First-principles data

- prereaction complex for gas-phase formation of RhHClF(CO)2 from RhCl(CO)2 and HF by oxidative addition (OA), multiplicity: singlet: PW6B95-D3(BJ)//ωB97X-D3(BJ) (remark: not checked against measurements) enthalpy at 298 K relative to the separated reactants -71.5 kJ/mol
- SiMe3(NHSiMe3) adsorbed on hydroxylated monoclinic HfO2(001), with 7.6 bridging OH per nm², coverage 0.95 per nm², intact: HSE06-D3//r2SCAN+rVV10 (remark: not checked against measurements) adsorption energy (negative if bound) -1.24 eV
- antipolar orthorhombic (Pbca) ZrO2 with La on 6.25% of the cation sites and Cl on 3.12% of the anion sites, stress-free, one quasi-random Zr30La2O62Cl2 cell: HSE06 on r2SCAN+rVV10 geometries (remark: not checked against measurements) energy relative to the polar Pca21 phase -8.8 meV per formula unit
- Cd_i in amorphous Si3N4, charge: 0, configurational average over supercells: DFT-r2SCAN (remark: a learned potential made the glass) Bader charge of Cd (at the transition state of migration) 0.98 e, net spin moment (at the transition state of migration) 0.0 μB, distance from Cd to its nearest atom (at the transition state of migration) 2.11 Å, strain energy of the glass (at the transition state of migration) 6.20 eV
- La on the Hf sublattice at the 180° domain boundary on (010) in polar orthorhombic HfO2 (Pca2_1, No. 29), polar layers in register with the tetragonal pattern kept, -2% biaxial strain normal to the polar axis, -1 charge state, defect at non-polar parent-cell coordinates (0, 0, 0), one defect per 52 Å² wall area, wall motion without O leaving its cation tetrahedron: PBEsol on r2SCAN+rVV10 geometries (remark: not checked against measurements) barrier for the same area of wall without the defect 0.131 eV
- orthorhombic TiSi2 [Fddd], vacancy-assisted antimony migration, substitutional on the Si site, paired with a Si vacancy, a < b < c setting, chemical potentials limited by the elemental phases or spontaneous vacancy formation, competing compounds neglected: DFT-r2SCAN (remark: this method missed its lab check; diffusion in real samples may be far faster) activation energy of diffusion with equilibrium vacancies (Ti-rich) 2.10 eV, activation energy of diffusion with equilibrium vacancies (Si-rich) 2.89 eV
- HfZrO4 [Pc], nitrogen substitutional on oxygen adjacent to an aluminum substitutional on hafnium (N_O–Al_Hf), polar orthorhombic phase, Hf and Zr in alternate (001) planes, charge +3, spin 1/2, on the O site with 2 Hf and 1 Zr at a mean 2.11 Å, about C1 symmetry, nucleus: N with 2 O at 1.32 to 1.34 Å and 1 Al at 1.94 Å, part of the defect and with the most spin: PBEsol on HSE06 geometries isotropic ¹⁴N hyperfine coupling a 27.0 MHz, axial ¹⁴N hyperfine coupling b (A∥ = a + 2b) 30.7 MHz, quadrupole coupling eQVzz/h of ¹⁴N 4.74 MHz, net spin on the atom (in its Voronoi cell) 0.516 electrons
- Si-centred dangling bond with O₂Si back-bonds near the interface of SiO2 grown on Si(110), 1.4 Å into the amorphous SiO2 from interface 1, total charge 0, reaction: Si-H + NH3 → Si-NH2 + H2: r2SCAN + harmonic transition-state theory (remark: one path at one site in one model; an end point may not be fully relaxed; more than one step, with one saddle converged; only H's modes are counted; no tunnelling; not checked against measurements) kinetic isotope effect on the reverse rate, hydrogen over deuterium (at 125 °C) 1.7, kinetic isotope effect on the reverse rate, hydrogen over deuterium (at 400 °C) 1.9